Ba3 Fe2 Gd1 O9 (P3m1, #156) was studied in r2SCAN+U, where its mean Bader basin volume (Ba) equals 22.7 Å³, its mean Bader basin volume (Gd) equals 13.4 Å³, its mean Bader basin volume (Fe) equals 6.6 Å³ and its mean Bader basin volume (O) equals 13.2 Å³.

Within r2SCAN+rVV10, Cs8 In2 O7 (P21/c, #14) is found to have a mean Bader basin volume (Cs) of 34.9 Å³, a mean Bader basin volume (In) of 15.2 Å³ and a mean Bader basin volume (O) of 18.3 Å³.

Within r2SCAN+rVV10, Ag2InSiTe4 (Fmm2) is found to have a mean Bader basin volume (Ag) of 25.0 Å³, a mean Bader basin volume (In) of 28.1 Å³, a mean Bader basin volume (Si) of 17.5 Å³ and a mean Bader basin volume (Te) of 39.1 Å³.

Cs3 I4 N1 O3 Zn1 (Pnma, #62) was studied in r2SCAN+rVV10, where its mean Bader basin volume (Cs) equals 38.2 Å³, its mean Bader basin volume (Zn) equals 15.0 Å³, its mean Bader basin volume (N) equals 6.2 Å³, its mean Bader basin volume (I) equals 53.3 Å³ and its mean Bader basin volume (O) equals 17.3 Å³.